At the GGA-PBEsol level, copper germanium selenide (Cm, no. 8) shows a N(E) within ~0.4 eV of EF of 0.216 states/eV per atom.